Calculated properties

monoclinic ZrO2, Ta_Zr–H_i center, charge +1, spin 1/2, about C1 symmetry, nucleus: Zr with 7 O at 2.05 to 2.26 Å, 3.54 Å from the atom with the most spin by PBEsol on HSE06 geometries (remark: not checked against measurements; this charge is never the stable one) => quadrupole interaction constant eQV_zz/h for zirconium-91 -21.5 MHz
ordered Hf0.5Zr0.5O2 (#7), point defect Y_Hf, polar orthorhombic phase, Hf and Zr in alternate (001) planes, charge +1, spin 1, about C1 symmetry, nucleus: Zr with 7 O at 2.06 to 2.24 Å, 4.21 Å from the atom with the most spin by PBEsol on HSE06 geometries (remark: a lower, rearranged state exists; the defect's images may have set the spin's place) => quadrupole interaction constant eQV_zz/h for zirconium-91 31.9 MHz, atomic spin population (Voronoi partitioning) -0.014 electrons